Calculated properties

Li4TaNb3O12 (space group #146), Nb on the Ta site, growth conditions giving the lowest defect formation energy; r²SCAN with HSE06 band edges (remark: further charges may be stable); formation energy with the Fermi level at midgap -0.03 eV
NbN/ZnS(001) stack; r²SCAN with HSE06 band edges (remark: this method failed a lab check: a barrier's change between two contacts on one III–V crystal; this method failed a lab check: a barrier's change between two nitrides or other such compounds on Si or Ge); Schottky barrier to the conduction band 0.91 eV; Schottky barrier to the valence band 2.45 eV